Relaxed structures from a DFT study of Mo on Al's site in Ga3AlP4 (P-43m)

They can include metastable forms and reference structures, such as a clean host or a free molecule. Learned potentials proposed many of the starting structures, and made any amorphous part.

A periodic cell (Al5Ga18MoP24, charge +3), relaxed in r2SCAN with forces of up to 0.13 eV/Å left:
48
Lattice="-5.4595 -5.4595 5.4595 -5.4595 5.4595 5.4595 -5.4595 0 -10.9189" pbc="T T T"
P -6.826 1.381 -6.811
Mo -10.921 -5.431 -5.456
Ga -8.14 -2.689 -5.51
Al -5.464 0 -5.444
Ga -8.154 2.703 -5.381
P -9.567 -4.094 -4.101
P -6.822 -1.373 -4.086
P -9.547 1.344 -4.093
P -12.241 4.131 -4.124
Ga -2.789 -0.053 -2.774
Ga -10.967 -2.685 -2.689
Ga -8.174 -0.016 -2.718
Ga -10.828 2.695 -2.69
Ga -5.461 2.713 -2.721
P -6.824 -4.082 -1.369
P -9.537 -1.374 -1.366
P -4.119 -1.359 -1.363
P -12.269 1.377 -1.37
P -6.83 1.364 -1.369
P -9.549 4.111 -1.351
Ga -8.192 -2.747 0
Al -10.895 -0.001 -0.005
Al -5.486 -0.002 0.004
Ga -8.189 2.707 -0.001
P -6.833 4.111 1.348
P -9.558 -4.084 1.367
P -12.26 -1.358 1.363
P -6.844 -1.378 1.366
P -9.549 1.364 1.366
P -4.114 1.377 1.367
Ga -5.411 -2.687 2.685
Ga -8.206 -0.016 2.715
Ga -10.921 2.712 2.716
Ga -5.55 2.697 2.684
Ga -13.593 -0.052 2.769
Ga -2.77 0.079 2.769
P -6.815 -4.101 4.106
P -9.56 -1.37 4.086
P -4.085 -1.361 4.085
P -6.831 1.344 4.089
P -4.144 4.135 4.123
Al -10.919 0.001 5.442
Ga -8.223 2.701 5.378
Ga -8.241 -2.687 5.506
Al -5.459 0.009 5.457
P -6.835 -1.356 6.831
P -9.553 1.378 6.812
Ga -8.146 0.079 8.143

A periodic cell (Al5Ga18MoP24, charge +1, atomic moments summing to 1.7 μB), relaxed in r2SCAN with forces of up to 0.11 eV/Å left:
48
Lattice="-5.4595 -5.4595 5.4595 -5.4595 5.4595 5.4595 -5.4595 0 -10.9189" pbc="T T T"
P -6.823 1.373 -6.82
Ga -8.161 -2.701 -5.487
Al -5.457 0.002 -5.455
Ga -8.177 2.717 -5.428
P -9.544 -4.071 -4.083
P -6.818 -1.364 -4.092
P -9.55 1.356 -4.091
Ga -2.75 -0.023 -2.751
Ga -10.943 -2.7 -2.708
Ga -8.184 -0.009 -2.727
Ga -10.882 2.719 -2.716
Ga -5.462 2.722 -2.728
P -6.826 -4.089 -1.369
P -9.548 -1.364 -1.359
P -4.105 -1.363 -1.369
P -12.278 1.372 -1.367
P -6.826 1.363 -1.369
P -9.55 4.099 -1.357
Ga -8.189 -2.738 -0.002
Al -10.915 0.002 0.001
Al -5.467 0.003 -0.003
Ga -8.19 2.718 -0.002
P -9.553 -4.089 1.365
P -12.275 -1.364 1.367
P -6.831 -1.365 1.358
P -1.379 -1.375 1.376
P -9.553 1.362 1.365
P -4.104 1.373 1.366
P -6.831 4.099 1.353
Ga -5.435 -2.7 2.704
Ga -13.63 -0.023 2.747
Ga -8.195 -0.009 2.723
Ga -2.749 0.035 2.748
Ga -10.917 2.721 2.724
Ga -5.498 2.721 2.712
P -6.836 -4.071 4.081
P -9.561 -1.363 4.088
P -4.093 -1.357 4.093
P -6.829 1.356 4.088
P -4.091 4.091 4.088
Ga -8.204 2.715 5.424
Mo -5.466 -5.446 5.464
Ga -8.218 -2.701 5.483
Al -10.922 0.002 5.452
Al -5.461 0.009 5.459
P -6.83 -1.355 6.826
P -9.557 1.372 6.819
Ga -8.172 0.036 8.169

A periodic cell (Al5Ga18MoP24, charge -1), relaxed in r2SCAN with forces of up to 0.12 eV/Å left:
48
Lattice="-5.4595 -5.4595 5.4595 -5.4595 5.4595 5.4595 -5.4595 0 -10.9189" pbc="T T T"
P -9.556 -1.356 -6.821
P -6.819 1.367 -6.833
Ga -8.194 -2.726 -5.455
Al -5.458 0.006 -5.47
Ga -8.19 2.727 -5.476
P -9.568 -4.104 -4.107
P -6.817 -1.355 -4.099
P -9.553 1.365 -4.095
Ga -10.912 -2.722 -2.738
Ga -5.457 -2.724 -2.729
Ga -8.189 0.002 -2.734
Ga -2.729 0.012 -2.732
Ga -10.928 2.727 -2.731
P -6.825 -4.088 -1.362
P -9.556 -1.352 -1.357
P -4.097 -1.363 -1.368
P -12.287 1.365 -1.361
P -6.823 1.367 -1.365
P -9.55 4.097 -1.365
Ga -8.191 -2.726 -0.002
Al -10.929 0.005 0.004
Al -5.454 0.005 -0.004
Mo -0.002 0.002 0.004
Ga -8.19 2.736 0
P -9.558 -4.089 1.357
P -12.283 -1.365 1.368
P -6.824 -1.355 1.356
P -1.36 -1.36 1.356
P -9.557 1.367 1.364
P -4.092 1.365 1.359
P -6.829 4.099 1.363
Ga -10.922 -2.724 2.727
Ga -5.465 -2.723 2.734
Ga -13.651 0.01 2.728
Ga -8.19 0.002 2.732
Ga -2.73 -0.006 2.728
Ga -5.451 2.728 2.728
P -6.81 -4.106 4.103
P -9.562 -1.354 4.096
P -6.827 1.365 4.094
P -4.107 4.106 4.104
Ga -8.184 -2.727 5.449
Al -10.924 0.007 5.466
Al -5.461 0.003 5.459
Ga -8.192 2.724 5.473
P -6.825 -1.356 6.819
P -9.562 1.365 6.83
Ga -8.19 -0.006 8.188

A periodic cell (Al5Ga18MoP24, charge -1, atomic moments summing to 1.4 μB), relaxed in r2SCAN with forces of up to 0.11 eV/Å left:
48
Lattice="-5.4595 -5.4595 5.4595 -5.4595 5.4595 5.4595 -5.4595 0 -10.9189" pbc="T T T"
P -9.573 -1.367 -6.801
P -6.808 1.364 -6.836
Ga -8.189 -2.73 -5.452
Al -5.446 0.013 -5.464
Ga -8.179 2.735 -5.489
Mo -10.939 5.363 -5.435
P -9.57 -4.118 -4.139
P -6.817 -1.338 -4.103
P -9.55 1.379 -4.103
Ga -10.902 -2.737 -2.756
Ga -5.468 -2.713 -2.735
Ga -8.188 0.018 -2.737
Ga -2.724 0 -2.715
Ga -10.93 2.728 -2.725
P -6.837 -4.084 -1.373
P -4.105 -1.367 -1.361
P -14.966 -1.329 -1.404
P -9.553 -1.349 -1.368
P -12.286 1.362 -1.362
P -6.818 1.376 -1.368
P -9.55 4.099 -1.369
Ga -8.188 -2.707 -0.003
Al -10.922 0.005 -0.003
Al -5.458 0.009 0.001
Ga -8.191 2.735 -0.002
P -9.539 -4.082 1.368
P -12.275 -1.369 1.36
P -1.447 -1.373 1.431
P -6.824 -1.348 1.361
P -9.562 1.374 1.364
P -4.096 1.37 1.362
P -6.833 4.098 1.365
Ga -10.911 -2.715 2.73
Ga -5.471 -2.735 2.744
Ga -13.653 -0.001 2.71
Ga -8.189 0.017 2.73
Ga -5.444 2.744 2.732
Ga -2.768 0.011 2.764
P -6.791 -4.122 4.124
P -9.557 -1.343 4.098
P -6.827 1.379 4.097
Ga -8.181 -2.736 5.442
Al -10.935 0.006 5.46
Al -5.461 0.004 5.458
Ga -8.212 2.72 5.479
P -6.807 -1.368 6.797
P -9.574 1.352 6.834
Ga -8.156 0.005 8.154

A periodic cell (Al5Ga18MoP24, charge -3), relaxed in r2SCAN with forces of up to 0.14 eV/Å left:
48
Lattice="-5.4595 -5.4595 5.4595 -5.4595 5.4595 5.4595 -5.4595 0 -10.9189" pbc="T T T"
P -6.807 1.356 -6.847
Al -5.448 0.013 -5.465
Ga -8.171 2.738 -5.506
Ga -8.226 -2.75 -5.421
Mo -10.944 5.302 -5.432
P -9.619 -4.182 -4.187
P -6.823 -1.322 -4.101
P -9.561 1.397 -4.106
Ga -10.87 -2.766 -2.784
Ga -13.619 -0.015 -2.755
Ga -5.465 -2.687 -2.731
Ga -8.193 0.038 -2.739
Ga -2.706 0.043 -2.699
Ga -10.956 2.736 -2.713
P -6.832 -4.077 -1.367
P -4.1 -1.356 -1.359
P -14.966 -1.327 -1.4
P -9.557 -1.334 -1.371
P -6.811 1.383 -1.368
P -9.55 4.107 -1.373
P -12.302 1.357 -1.349
Ga -8.188 -2.679 -0.005
Al -10.925 0.003 0
Al -5.46 0.007 -0.002
Ga -8.19 2.756 -0.001
P -4.085 1.363 1.348
P -9.54 -4.076 1.358
P -12.279 -1.359 1.362
P -1.45 -1.373 1.429
P -6.822 -1.334 1.362
P -9.568 1.38 1.361
P -6.832 4.109 1.37
Ga -10.909 -2.692 2.724
Ga -13.67 0.04 2.694
Ga -8.183 0.036 2.73
Ga -5.418 2.747 2.722
Ga -5.501 -2.763 2.773
Ga -2.764 -0.003 2.755
P -4.124 -1.378 4.123
P -9.547 -1.33 4.096
P -6.82 1.395 4.104
P -6.741 -4.185 4.17
Ga -8.142 -2.76 5.412
Al -10.931 0.007 5.46
Al -5.461 -0.008 5.46
Ga -8.222 2.721 5.495
P -6.794 -1.384 6.79
P -9.577 1.344 6.849

A periodic cell (Al5Ga18MoP24, charge -3, atomic moments summing to 1 μB), relaxed in r2SCAN:
48
Lattice="-5.4595 -5.4595 5.4595 -5.4595 5.4595 5.4595 -5.4595 0 -10.9189" pbc="T T T"
P -6.831 1.35 -6.846
Al -5.463 0.014 -5.485
Ga -8.191 2.753 -5.504
Ga -8.212 -2.764 -5.433
P -9.56 -4.169 -4.111
P -12.255 -1.391 -4.12
P -6.822 -1.337 -4.107
P -9.561 1.39 -4.103
Ga -10.881 -2.768 -2.757
Ga -5.47 -2.704 -2.722
Ga -13.625 -0.047 -2.738
Ga -8.193 0.031 -2.746
Ga -2.734 0.028 -2.748
Ga -10.961 2.744 -2.728
P -4.093 -1.355 -1.373
P -15.011 -1.309 -1.359
P -9.556 -1.336 -1.368
P -12.29 1.34 -1.353
P -6.814 1.379 -1.37
P -9.55 4.097 -1.37
P -6.809 -4.069 -1.329
Ga -8.188 -2.689 0
Al -10.929 0 0.009
Al -5.451 0.007 -0.008
Ga -8.191 2.738 -0.002
P -9.572 -4.071 1.328
P -12.285 -1.361 1.373
P -6.822 -1.33 1.363
P -1.384 -1.341 1.375
P -4.09 1.349 1.357
P -9.569 1.38 1.369
P -6.829 4.094 1.365
Ga -5.49 -2.762 2.746
Ga -10.911 -2.708 2.72
Ga -13.639 0.029 2.738
Ga -8.185 0.034 2.74
Ga -2.751 -0.042 2.736
Ga -5.416 2.754 2.738
P -6.815 -4.157 4.093
P -4.119 -1.388 4.115
P -9.556 -1.337 4.101
P -6.821 1.39 4.104
Ga -8.166 -2.76 5.425
Al -10.919 0.012 5.482
Al -5.46 -0.01 5.459
Ga -8.199 2.744 5.498
Mo -5.478 5.438 5.467
P -9.552 1.344 6.845

A periodic cell (Al5Ga18MoP24, charge -2, atomic moments summing to 0.5 μB), relaxed in r2SCAN:
48
Lattice="-5.4595 -5.4595 5.4595 -5.4595 5.4595 5.4595 -5.4595 0 -10.9189" pbc="T T T"
P -6.812 1.361 -6.841
Al -5.451 0.009 -5.471
Ga -8.181 2.733 -5.494
Ga -8.21 -2.74 -5.439
P -9.594 -4.145 -4.151
P -6.819 -1.338 -4.102
P -9.557 1.382 -4.1
Ga -10.888 -2.746 -2.765
Ga -5.465 -2.707 -2.729
Ga -8.192 0.02 -2.738
Ga -2.717 0.03 -2.716
Ga -10.947 2.731 -2.723
P -6.828 -4.084 -1.361
P -4.098 -1.361 -1.366
P -14.986 -1.334 -1.384
P -9.557 -1.342 -1.363
P -12.295 1.358 -1.354
P -6.817 1.376 -1.369
P -9.548 4.1 -1.372
Ga -8.188 -2.699 -0.004
Al -10.928 0.004 0.005
Al -5.455 0.007 -0.005
Ga -8.191 2.743 -0.001
P -9.549 -4.083 1.354
P -12.281 -1.365 1.367
P -1.415 -1.363 1.403
P -6.821 -1.342 1.358
P -9.563 1.373 1.366
P -4.089 1.364 1.354
P -6.834 4.1 1.367
Ga -10.912 -2.709 2.724
Ga -13.66 0.028 2.71
Ga -8.185 0.02 2.733
Ga -2.753 -0.005 2.746
Ga -5.431 2.742 2.728
Ga -5.484 -2.745 2.756
P -6.776 -4.146 4.138
P -4.114 -1.367 4.115
P -9.556 -1.34 4.098
P -6.823 1.383 4.099
Ga -8.162 -2.743 5.43
Al -10.93 0.005 5.468
Al -5.462 -0.002 5.459
Ga -8.207 2.725 5.488
Mo -5.475 5.373 5.474
P -6.805 -1.37 6.801
P -9.57 1.355 6.84
Ga -8.171 -0.012 8.171

A periodic cell (Al5Ga18MoP24, charge -2, atomic moments summing to 2 μB), relaxed in r2SCAN:
48
Lattice="-5.4595 -5.4595 5.4595 -5.4595 5.4595 5.4595 -5.4595 0 -10.9189" pbc="T T T"
P -6.856 -1.349 -9.52
P -6.829 1.355 -6.845
Al -5.467 0.014 -5.486
Ga -8.194 2.751 -5.497
Ga -8.198 -2.756 -5.436
P -9.514 -4.158 -4.077
P -6.82 -1.336 -4.104
P -9.56 1.385 -4.103
Ga -10.884 -2.768 -2.754
Ga -2.757 0.004 -2.766
Ga -5.47 -2.707 -2.724
Ga -13.62 -0.036 -2.744
Ga -8.195 0.026 -2.744
Ga -10.952 2.738 -2.725
P -4.096 -1.36 -1.369
P -15 -1.309 -1.369
P -9.558 -1.341 -1.369
P -12.289 1.341 -1.353
P -6.817 1.38 -1.374
P -9.551 4.093 -1.364
P -6.804 -4.07 -1.327
Ga -8.189 -2.69 -0.002
Al -10.926 0.001 0.009
Al -5.454 0.012 -0.008
Mo -0.029 0.007 0.008
Ga -8.191 2.732 0
P -9.575 -4.07 1.325
P -12.282 -1.366 1.371
P -6.823 -1.331 1.358
P -9.567 1.379 1.371
P -4.091 1.356 1.358
P -6.828 4.091 1.363
Ga -5.484 -2.752 2.734
Ga -10.909 -2.712 2.722
Ga -8.184 0.028 2.737
Ga -2.757 -0.028 2.743
Ga -5.423 2.753 2.74
Ga -13.62 0.006 2.76
P -6.858 -4.135 4.042
P -4.116 -1.387 4.116
P -9.558 -1.337 4.098
P -6.82 1.384 4.102
Ga -8.178 -2.754 5.427
Al -10.914 0.011 5.484
Al -5.46 -0.009 5.459
Ga -8.194 2.741 5.493
P -6.799 -1.393 6.799
P -9.549 1.346 6.845

A periodic cell (Al5Ga18MoP24, atomic moments summing to 0.9 μB), relaxed in r2SCAN:
48
Lattice="-5.4595 -5.4595 5.4595 -5.4595 5.4595 5.4595 -5.4595 0 -10.9189" pbc="T T T"
P -6.811 1.368 -6.829
Ga -8.178 -2.707 -5.468
Al -5.453 0.006 -5.461
Ga -8.182 2.716 -5.457
P -9.555 -4.083 -4.099
P -6.815 -1.354 -4.096
P -9.551 1.358 -4.093
Ga -10.921 -2.708 -2.725
Ga -8.186 -0.001 -2.73
Ga -2.734 -0.015 -2.736
Ga -10.912 2.717 -2.725
Ga -5.461 2.73 -2.729
P -6.832 -4.089 -1.372
P -9.55 -1.354 -1.357
P -4.1 -1.368 -1.366
P -12.287 1.368 -1.359
P -6.823 1.366 -1.366
P -9.554 4.094 -1.363
Ga -8.19 -2.73 -0.002
Al -10.922 0.004 0.003
Al -5.459 0.004 -0.004
Ga -8.19 2.727 -0.002
P -9.548 -4.089 1.368
P -12.28 -1.368 1.364
P -6.828 -1.357 1.355
P -9.556 1.366 1.364
P -4.094 1.369 1.357
P -6.826 4.094 1.36
Ga -5.456 -2.709 2.721
Ga -13.645 -0.015 2.732
Ga -8.194 -0.001 2.727
Ga -2.732 0.02 2.732
Ga -10.919 2.73 2.725
Ga -5.468 2.719 2.723
P -6.826 -4.082 4.095
P -9.566 -1.353 4.092
P -4.09 -1.351 4.089
P -6.829 1.358 4.091
P -4.102 4.088 4.102
Mo -5.464 -5.451 5.462
Ga -8.202 -2.707 5.462
Al -10.928 0.006 5.459
Al -5.461 0.005 5.459
Ga -8.198 2.716 5.455
P -6.832 -1.35 6.829
P -9.568 1.367 6.827
P -6.824 4.085 6.821
Ga -8.189 0.02 8.185

A periodic cell (Al5Ga18MoP24, atomic moments summing to 2.3 μB), relaxed in r2SCAN:
48
Lattice="-5.4595 -5.4595 5.4595 -5.4595 5.4595 5.4595 -5.4595 0 -10.9189" pbc="T T T"
P -9.582 -1.37 -6.793
P -6.817 1.366 -6.827
Ga -8.181 -2.728 -5.469
Al -5.452 0.006 -5.458
Ga -8.165 2.738 -5.465
Mo -10.928 5.341 -5.448
P -9.56 -4.106 -4.121
P -6.825 -1.354 -4.103
P -9.55 1.388 -4.103
Ga -10.92 -2.734 -2.743
Ga -5.466 -2.723 -2.738
Ga -8.189 0.013 -2.739
Ga -2.74 -0.004 -2.728
Ga -10.912 2.742 -2.723
P -6.83 -4.084 -1.37
P -9.55 -1.359 -1.375
P -4.113 -1.36 -1.366
P -14.922 -1.343 -1.443
P -12.276 1.37 -1.373
P -6.823 1.37 -1.368
P -9.546 4.104 -1.365
Ga -8.189 -2.718 -0.003
Al -10.914 0.004 -0.007
Al -5.467 0.007 0.007
Ga -8.191 2.728 -0.003
P -9.548 -4.083 1.366
P -12.267 -1.362 1.366
P -6.828 -1.361 1.371
P -9.556 1.369 1.364
P -4.106 1.374 1.374
P -6.837 4.104 1.359
P -1.475 -1.364 1.454
Ga -10.912 -2.724 2.734
Ga -5.455 -2.734 2.735
Ga -13.639 -0.004 2.724
Ga -8.189 0.012 2.733
Ga -5.47 2.75 2.722
Ga -2.792 0.022 2.788
P -6.809 -4.11 4.113
P -9.55 -1.357 4.099
P -6.829 1.388 4.1
Ga -8.194 -2.734 5.463
Al -10.928 0.002 5.455
Al -5.463 0.015 5.46
Ga -8.219 2.733 5.46
P -6.801 -1.37 6.793
P -9.565 1.36 6.824
Ga -8.131 0.021 8.13

A periodic cell (Al5Ga18MoP24, charge +2, atomic moments summing to 0.9 μB), relaxed in r2SCAN with forces of up to 0.12 eV/Å left:
48
Lattice="-5.4595 -5.4595 5.4595 -5.4595 5.4595 5.4595 -5.4595 0 -10.9189" pbc="T T T"
P -6.814 1.375 -6.819
Ga -8.144 -2.695 -5.505
Al -5.451 0.001 -5.452
Ga -8.16 2.708 -5.409
P -9.568 -4.068 -4.109
P -6.817 -1.366 -4.098
P -9.543 1.348 -4.095
P -12.251 4.072 -4.118
Ga -2.762 -0.043 -2.764
Ga -10.949 -2.692 -2.701
Ga -8.175 -0.014 -2.725
Ga -10.854 2.706 -2.709
Ga -5.456 2.72 -2.728
P -6.828 -4.084 -1.38
P -9.543 -1.367 -1.364
P -4.113 -1.361 -1.372
P -12.27 1.37 -1.372
P -6.825 1.365 -1.376
P -9.544 4.103 -1.358
Ga -8.187 -2.738 -0.006
Al -10.9 0.004 -0.004
Al -5.476 0.002 -0.007
Ga -8.186 2.716 -0.007
P -6.828 4.105 1.343
P -9.547 -4.084 1.366
P -12.261 -1.363 1.357
P -6.83 -1.369 1.356
P -9.548 1.367 1.361
P -4.109 1.371 1.361
Ga -5.421 -2.695 2.685
Ga -13.612 -0.045 2.748
Ga -8.2 -0.012 2.711
Ga -2.748 0.061 2.747
Ga -10.919 2.72 2.713
Ga -5.52 2.711 2.694
P -6.805 -4.067 4.098
P -9.556 -1.366 4.084
P -4.079 -1.362 4.076
P -6.829 1.349 4.081
P -4.135 4.081 4.115
Al -10.921 0.002 5.438
Ga -8.215 2.707 5.394
Mo -5.465 -5.442 5.461
Ga -8.231 -2.696 5.492
Al -5.454 0.01 5.45
P -6.832 -1.358 6.826
P -9.556 1.369 6.809
Ga -8.161 0.056 8.156

A periodic cell (Al11Ga36MoP48, charge +1, atomic moments summing to 1.7 μB), relaxed in r2SCAN:
96
Lattice="5.4595 10.9189 5.4595 5.4595 5.4595 -10.9189 -5.4595 10.9189 -5.4595" pbc="T T T"
Ga 0.026 13.636 -13.629
P 1.366 15.02 -12.276
Ga 2.718 8.21 -10.892
Al 0.005 10.927 -10.915
Ga 2.737 13.65 -10.913
Al 0.001 16.382 -10.91
Ga 2.731 19.108 -10.917
P 4.094 9.569 -9.553
P 1.364 12.293 -9.555
P -1.369 15.019 -9.555
P 4.093 15.024 -9.553
P 1.365 17.75 -9.557
P 4.092 20.478 -9.553
Ga 2.711 5.496 -8.171
Ga -0.004 8.199 -8.185
Ga 5.435 8.209 -8.174
Ga 2.727 10.931 -8.184
Ga -2.711 10.957 -8.21
Ga 5.453 13.649 -8.194
Ga 0.005 13.661 -8.192
Ga 2.729 16.387 -8.188
Ga 5.457 19.108 -8.191
Ga 2.728 21.84 -8.19
P 4.097 6.831 -6.815
P 1.365 9.56 -6.829
P 6.829 9.556 -6.828
P -1.354 12.29 -6.824
P 4.095 12.292 -6.822
P 1.368 15.021 -6.824
P 6.815 15.021 -6.828
P 4.096 17.75 -6.823
P 1.366 20.477 -6.827
P 6.826 20.471 -6.827
P 4.093 23.206 -6.824
Ga 2.734 2.74 -5.464
Al 0.005 5.467 -5.455
Ga 2.728 8.201 -5.456
Al 0.01 10.923 -5.459
Al 5.455 10.919 -5.465
Ga 8.173 13.637 -5.487
Ga -2.712 13.669 -5.486
Ga 2.729 13.653 -5.457
Al -0.004 16.379 -5.465
Al 5.45 16.381 -5.46
Ga 2.726 19.109 -5.463
Ga -2.71 8.178 -5.435
P 1.365 6.834 -4.097
P -1.356 9.56 -4.094
P 4.096 9.561 -4.093
P -4.098 12.292 -4.1
P 1.364 12.291 -4.096
P 6.826 12.288 -4.101
P -1.367 15.015 -4.091
P 4.094 15.019 -4.093
P 9.543 15.012 -4.082
P 1.36 17.748 -4.095
P 6.812 17.752 -4.099
P 4.088 20.477 -4.097
Ga 0.029 2.75 -2.743
Ga -2.722 5.461 -2.724
Ga 2.735 5.472 -2.733
Ga 0.006 8.191 -2.723
Ga 5.462 8.193 -2.731
Ga -2.712 10.901 -2.713
Ga 2.731 10.927 -2.732
Ga 0.002 13.648 -2.73
Ga 5.457 13.649 -2.734
Ga 2.728 16.381 -2.732
Ga -0.027 19.097 -2.747
P 1.368 4.11 -1.367
P -1.362 6.829 -1.363
P 4.098 6.832 -1.365
P 1.367 9.564 -1.368
P -1.364 12.289 -1.365
P 4.096 12.29 -1.365
P 1.366 15.019 -1.368
P 6.822 15.017 -1.372
P -1.363 17.738 -1.365
P 4.095 17.746 -1.366
P 1.377 20.473 -1.377
Al 0.003 5.469 0.002
Ga 2.725 8.19 -0.008
Al 0.002 10.918 0.001
Al 5.459 10.92 -0.01
Ga 2.728 13.648 -0.004
Al 0.001 16.371 0.001
Mo 0.007 21.817 0.008
P 1.364 6.833 1.363
P 4.092 9.561 1.355
P 1.368 12.29 1.367
P 6.82 12.291 1.352
P 4.093 15.011 1.365
P 1.365 17.739 1.364
Ga 2.724 5.462 2.723
Ga 2.718 10.902 2.717
P 4.11 12.28 4.108

A periodic cell (Al11Ga36MoP48, charge -1), relaxed in r2SCAN:
96
Lattice="5.4595 10.9189 5.4595 5.4595 5.4595 -10.9189 -5.4595 10.9189 -5.4595" pbc="T T T"
P 1.366 15.012 -12.287
Ga 2.726 13.649 -10.924
Al -0.002 16.372 -10.928
Ga 2.73 19.111 -10.919
P 4.091 9.553 -9.554
P 1.363 12.283 -9.559
P -1.365 15.013 -9.556
P 4.096 15.012 -9.557
P 1.36 17.742 -9.56
P 4.096 20.477 -9.554
Ga 5.47 8.181 -8.192
Ga 2.73 10.915 -8.194
Ga -0.004 13.641 -8.189
Ga 5.464 13.65 -8.185
Ga 2.731 16.378 -8.192
Ga 5.461 19.107 -8.188
Ga 2.729 21.84 -8.185
Ga 5.443 24.57 -8.195
P 4.094 6.822 -6.825
P 1.364 9.554 -6.827
P 6.825 9.561 -6.824
P -1.364 12.282 -6.826
P 4.096 12.28 -6.824
P 1.364 15.013 -6.83
P 6.827 15.01 -6.826
P 4.099 17.737 -6.825
P 1.363 20.472 -6.825
P 6.822 20.476 -6.827
P 4.092 23.2 -6.814
Ga 2.731 8.182 -5.465
Al -0.007 10.913 -5.462
Al 5.46 10.915 -5.457
Ga 2.731 13.647 -5.461
Al 0.004 16.375 -5.46
Al 5.47 16.373 -5.459
Ga 2.738 19.107 -5.461
Ga 8.192 19.1 -5.47
Al 5.459 21.831 -5.461
Ga -2.731 13.641 -5.45
Ga 8.198 13.649 -5.443
P 1.361 6.824 -4.098
P -1.367 9.554 -4.094
P 4.091 9.554 -4.097
P -4.109 12.268 -4.112
P 1.361 12.283 -4.101
P 6.814 12.279 -4.092
P -1.363 15.022 -4.095
P 4.096 15.013 -4.096
P 9.578 15.033 -4.116
P 1.369 17.739 -4.107
P 6.825 17.742 -4.098
P 4.104 20.47 -4.098
Ga 2.726 5.455 -2.731
Ga -0.004 8.189 -2.734
Ga 5.458 8.186 -2.73
Ga -2.732 10.929 -2.732
Ga 2.727 10.918 -2.73
Ga 5.459 13.647 -2.722
Ga 0 13.651 -2.731
Ga 2.734 16.38 -2.731
Ga 8.194 16.361 -2.737
Ga 0.017 19.108 -2.722
Ga 5.465 19.099 -2.736
Ga 2.724 21.822 -2.726
P 1.366 4.094 -1.369
P -1.362 6.822 -1.363
P 4.096 6.821 -1.365
P 1.363 9.553 -1.365
P -1.361 12.289 -1.362
P 4.095 12.277 -1.361
P 1.365 15.017 -1.366
P 6.822 15.01 -1.356
P -1.362 17.743 -1.363
P 4.104 17.739 -1.367
P 1.344 20.493 -1.343
Mo 0.001 0.001 0.001
Al 0 5.448 -0.001
Ga 2.735 8.191 0.004
Al -0.001 10.92 -0.001
Al 5.461 10.913 0.009
Ga 2.731 13.649 0
Ga 8.183 13.64 0.007
Al 0.003 16.385 0.001
Al 5.458 16.372 -0.001
Ga 2.725 19.111 -0.017
P 1.361 6.824 1.359
P 4.095 9.551 1.367
P 1.358 12.287 1.356
P 6.821 12.282 1.364
P 4.093 15.017 1.362
P 1.365 17.747 1.363
Ga 2.735 5.467 2.734
Ga 2.73 10.927 2.729
Ga 5.45 13.641 2.731
Ga 2.726 16.38 2.725
P 4.109 12.261 4.108

A periodic cell (Al11Ga36MoP48, charge -2, atomic moments summing to 0.6 μB), relaxed in r2SCAN:
96
Lattice="5.4595 10.9189 5.4595 5.4595 5.4595 -10.9189 -5.4595 10.9189 -5.4595" pbc="T T T"
P 1.367 15.012 -12.292
Ga 2.723 13.644 -10.93
Al -0.003 16.366 -10.931
Ga 2.737 19.11 -10.92
P 4.097 9.539 -9.555
P 1.364 12.276 -9.56
P -1.368 15.007 -9.555
P 4.095 15.005 -9.558
P 1.362 17.738 -9.562
P 4.094 20.479 -9.551
Ga 5.494 8.155 -8.205
Ga 2.735 10.903 -8.199
Ga -0.006 13.634 -8.189
Ga 5.467 13.643 -8.184
Ga 2.734 16.376 -8.193
Ga 0.001 19.102 -8.188
Ga 5.461 19.105 -8.193
Ga 2.729 21.838 -8.177
Ga 5.432 24.578 -8.203
P 4.095 6.819 -6.829
P 1.365 9.547 -6.829
P 6.826 9.555 -6.826
P -1.366 12.278 -6.828
P 4.096 12.273 -6.826
P 1.366 15.009 -6.831
P 6.832 15.003 -6.826
P 4.103 17.733 -6.824
P 1.366 20.465 -6.82
P 6.81 20.482 -6.827
P 4.085 23.195 -6.807
Ga 2.732 8.174 -5.468
Al -0.01 10.907 -5.465
Al 5.465 10.91 -5.455
Ga 2.734 13.642 -5.462
Al 0.006 16.37 -5.456
Al 5.476 16.366 -5.459
Ga 2.741 19.1 -5.454
Ga 8.179 19.102 -5.473
Al 5.445 21.828 -5.459
Ga -2.742 13.615 -5.427
Ga 8.223 13.665 -5.419
Ga 2.719 24.546 -5.447
P 1.361 6.818 -4.098
P 4.089 9.549 -4.096
P -1.368 9.55 -4.095
P -4.107 12.216 -4.111
P 1.36 12.28 -4.101
P 6.819 12.275 -4.093
P -1.363 15.015 -4.095
P 4.101 15.004 -4.096
P 9.63 15.055 -4.138
P 1.369 17.735 -4.103
P 6.834 17.732 -4.098
P 4.104 20.464 -4.091
Ga 8.217 16.334 -2.752
Ga 2.721 5.444 -2.726
Ga -0.007 8.185 -2.736
Ga -2.73 10.932 -2.734
Ga 2.728 10.918 -2.727
Ga 5.468 13.641 -2.72
Ga 0.001 13.651 -2.725
Ga -2.716 16.383 -2.718
Ga 2.743 16.376 -2.733
Ga 0.043 19.124 -2.699
Ga 5.472 19.086 -2.743
Ga 2.709 21.793 -2.703
P 1.366 4.079 -1.365
P -1.363 6.813 -1.365
P 4.096 6.814 -1.367
P 1.365 9.548 -1.366
P -1.35 12.289 -1.353
P 4.098 12.276 -1.359
P 1.37 15.018 -1.367
P 6.831 15.004 -1.357
P -1.36 17.75 -1.362
P 4.116 17.73 -1.378
P 1.328 20.509 -1.288
Al 0 5.439 -0.002
Ga 2.737 8.184 0.006
Al -0.005 10.921 -0.007
Al 5.46 10.906 0.013
Ga 2.728 13.646 0.001
Al 0.004 16.388 0.003
Al 5.463 16.365 -0.014
Ga 2.725 19.114 -0.029
P 1.345 12.282 1.343
P 1.364 6.813 1.361
P 4.096 9.543 1.37
P 6.824 12.271 1.371
P 4.093 15.021 1.352
P 1.364 17.755 1.36
Ga 2.715 10.917 2.713
Ga 5.447 13.64 2.719
Ga 2.718 16.378 2.717
P 4.034 12.308 4.035
Mo 5.412 10.996 5.408
